DFT results

r2SCAN+rVV10 predicts that ordered SrAg2Sb1.5As0.5 in P-4m2, #115 has a N_4d(EF) of Sr in states/(eV·Sr atom) of 0.18, a N_4d(EF) of Ag in states/(eV·Ag atom) of 0.091, a N_5s(EF) of Sb in states/(eV·Sb atom) of 0.023, a N_5p(EF) of Sb in states/(eV·Sb atom) of 0.50, a N_4s(EF) of As in states/(eV·As atom) of 0.047 and a N_4p(EF) of As in states/(eV·As atom) of 0.51. r²SCAN gives NiAgZn2 in P4/mmm, #123 a N_3d(EF) of Ni in states/(eV·Ni atom) of 0.48, a N_4d(EF) of Ag in states/(eV·Ag atom) of 0.040 and a N_3d(EF) of Zn in states/(eV·Zn atom) of 0.007. r²SCAN predicts that Sc2Hf2Zr5 in C2/m has a N_3d(EF) of Sc in states/(eV·Sc atom) of 1.05, a N_5d(EF) of Hf in states/(eV·Hf atom) of 0.98 and a N_4d(EF) of Zr in states/(eV·Zr atom) of 1.26. r²SCAN predicts that CoNi6Al in P4/mmm, #123 has a N_3d(EF) of Co in states/(eV·Co atom) of 0.91, a N_3d(EF) of Ni in states/(eV·Ni atom) of 0.63 and a N_3p(EF) of Al in states/(eV·Al atom) of 0.19. r2SCAN+rVV10 predicts that Y5NiBi2 in Pnma, #62 has a N_4d(EF) of Y in states/(eV·Y atom) of 0.69, a N_3d(EF) of Ni in states/(eV·Ni atom) of 0.25, a N_6s(EF) of Bi in states/(eV·Bi atom) of 0.010 and a N_6p(EF) of Bi in states/(eV·Bi atom) of 0.086. r²SCAN gives Ti3Ni2Rh in P4/mmm a N_3d(EF) of Ti in states/(eV·Ti atom) of 0.99, a N_3d(EF) of Ni in states/(eV·Ni atom) of 0.54 and a N_4d(EF) of Rh in states/(eV·Rh atom) of 0.49. r²SCAN gives CoNiPd in C2/m, #12 a N_3d(EF) of Co in states/(eV·Co atom) of 0.99, a N_3d(EF) of Ni in states/(eV·Ni atom) of 0.71 and a N_4d(EF) of Pd in states/(eV·Pd atom) of 0.31. r²SCAN predicts that FeCo6Ni in Amm2, #38 has a N_3d(EF) of Fe in states/(eV·Fe atom) of 0.63, a N_3d(EF) of Co in states/(eV·Co atom) of 0.74 and a N_3d(EF) of Ni in states/(eV·Ni atom) of 0.43. r²SCAN gives Ca3Cr3N5 in P-1 a N_3d(EF) of Ca in states/(eV·Ca atom) of 0.12, a N_3d(EF) of Cr in states/(eV·Cr atom) of 0.51 and a N_2p(EF) of N in states/(eV·N atom) of 0.085. r²SCAN gives SrYIn in P4/nmm, #129 a N_4d(EF) of Sr in states/(eV·Sr atom) of 0.19, a N_4d(EF) of Y in states/(eV·Y atom) of 0.51, a N_5s(EF) of In in states/(eV·In atom) of 0.008 and a N_5p(EF) of In in states/(eV·In atom) of 0.54. r²SCAN gives Fe15Ir in Pm-3m, #221 a N_3d(EF) of Fe in states/(eV·Fe atom) of 0.67 and a N_5d(EF) of Ir in states/(eV·Ir atom) of 0.44. r²SCAN gives Sc6NiRu5 in Immm, #71 a N_3d(EF) of Sc in states/(eV·Sc atom) of 0.43, a N_3d(EF) of Ni in states/(eV·Ni atom) of 0.29 and a N_4d(EF) of Ru in states/(eV·Ru atom) of 0.38. r²SCAN gives V3W4Mo in P4/mmm, #123 a N_3d(EF) of V in states/(eV·V atom) of 0.56, a N_5d(EF) of W in states/(eV·W atom) of 0.36 and a N_4d(EF) of Mo in states/(eV·Mo atom) of 0.27. r2SCAN+rVV10 predicts that AgV2S4 in P3m1, #156 has a N_4d(EF) of Ag in states/(eV·Ag atom) of 0.011, a N_3d(EF) of V in states/(eV·V atom) of 0.85 and a N_3p(EF) of S in states/(eV·S atom) of 0.071. r2SCAN+rVV10 predicts that La4SiPTe2 in P2/m has a N_5d(EF) of La in states/(eV·La atom) of 0.48, a N_4f(EF) of La in states/(eV·La atom) of 0.057, a N_3p(EF) of Si in states/(eV·Si atom) of 0.12, a N_3p(EF) of P in states/(eV·P atom) of 0.044, a N_5s(EF) of Te in states/(eV·Te atom) of 0.001 and a N_5p(EF) of Te in states/(eV·Te atom) of 0.060. r²SCAN gives Pt3Cu in Cmmm, #65 a N_5d(EF) of Pt in states/(eV·Pt atom) of 0.82 and a N_3d(EF) of Cu in states/(eV·Cu atom) of 0.17.